DFT results

transition-state theory on rev-vdW-DF2//r2SCAN+rVV10 gives the reaction Ru(EtCp)2 → C14H17Ru* + H* (by C-H scission; Ru(EtCp)2 = bis(ethylcyclopentadienyl)ruthenium) at a full inhibitor layer of acetylacetone (enol) (bound by Hacac → C5H7O2* + ½ H2; 2.7 per nm²) on clean tungsten (110) surface (1.48 nm² slab cell, gas phase at 10 Pa) (remark: not checked against measurements; an unconfirmed saddle; with estimated vibrations) an Arrhenius activation energy for reaction from the adsorbed state (250 °C) of 1.67 eV, a common logarithm of the forward reaction rate coefficient (per second, from the adsorbed state) at 250 °C of -3.5, a log10 of the backward rate constant (s⁻¹) at 250 °C of 8.6 and a log10 of the fraction of impinging molecules that react at 250 °C of -16.3.